First-principles data

RuO4/In0.5Ga0.5As(110), clean surface, associative (non-dissociative) adsorption at 0.69 nm⁻² by HSE06-D3//r2SCAN+rVV10 (remark: the same calculation in r2SCAN+rVV10 missed its lab check; the alloy is an ordered stand-in; a bond of the surface opens) → adsorption energy E_ads (negative = exothermic) -3.49 eV